Simulation summary

| Formula | Space group | Case | Functional | Result |
|---|---|---|---|---|
| Sc4As3S | Cmmm | neutral As interstitial, 32-atom cell | r2SCAN meta-GGA | density of states within about 0.4 eV of the Fermi energy 0.241 states/eV per atom |
| calcium copper zinc germanide (Ca2Cu3ZnGe4) | P-4m2, #115 | neutral Cu on the Ge site (site 2 of 3), 30-atom cell | r2SCAN+SOC | density of states within about 0.4 eV of the Fermi energy 0.316 states/eV per atom |
| Rh2Pt | Pnma | - | HSE06 hybrid DFT | density of states within about 0.4 eV of the Fermi energy 1.090 states/eV per atom |
| 1T-HfTe2 | - | substitutional As impurity at the Te site, 1 in 18 | r2SCAN+SOC | density of states within about 0.4 eV of the Fermi energy 0.173 states/eV per atom |
| Hf2ZrTaS8 | P2/m | - | rVV10 | density of states within about 0.4 eV of the Fermi energy 0.303 states/eV per atom |
| Ru5AuGa6 | Immm | neutral Ga vacancy (next to 1 Au, 6 Ga and 7 Ru), 24-atom cell | DFT (PBEsol) | density of states within about 0.4 eV of the Fermi energy 0.793 states/eV per atom |
| intermetallic CrNi14Ga | P4/mmm, #123 | - | DFT (PBEsol) | density of states within about 0.4 eV of the Fermi energy 1.483 states/eV per atom; spin polarization ratio near the Fermi energy -25.72 %; largest atomic spin magnetic moment 0.707 μ_B |
| intermetallic Mg2RhGa | P6_3/mmc, #194 | neutral Ga on the Rh site, 32-atom cell | HSE06 hybrid DFT | density of states within about 0.4 eV of the Fermi energy 0.360 states/eV per atom |